{"compound": "Ga4NP2Sb", "space_group": "Pmm2", "method": "DFT-HSE06", "calculated band-gap energy [eV]": 0.00}
{"compound": "K2Ca2IBr5", "space_group": "Amm2", "method": "mBEEF", "calculated band-gap energy [eV]": 4.65}
{"compound": "Ba2SrCa", "space_group": "Cmm2", "method": "rev-vdW-DF2", "calculated band-gap energy [eV]": 0.00}
{"compound": "KLi2AsS4", "space_group": "I-42m", "method": "DD-RSH-CAM", "calculated band-gap energy [eV]": 4.01}